Calculations on amorphous Ir45Ta55 (ISPIN = 1, neighbour if dij < ri + rj + 0.45 Å (covalent radii)) with r²SCAN (remark: a learned potential made the glass) yield a mean bond length between neighboring iridium atoms of 2.85 Å, a mean d(Ir-Ta) of 2.83 Å and a mean bond length between neighboring tantalum atoms of 3.15 Å.